Calculated properties

hexagonal titanium nitride TiN (space group #187)
functional: MS2
calculated VBM–CBM gap: 0.00 eV
experiment: TiN (phase not stated): band gap 0 eV (metallic, no gap)

orthorhombic Hf2Ti2NbC3N2 (space group #44)
functional: r2SCAN+rVV10
remark: doubtful: it includes the strain energy of another functional's geometry
formation energy: -1.39 eV/atom

RuOCl2, sheet, under -1% of biaxial strain in its plane
functional: RPBE
work function Φ: 5.61 eV

hexagonal zirconium nitride ZrN (space group #194)
functional: PBE
remark: doubtful
Fermi-surface average of vF: 4.767 10⁵ m/s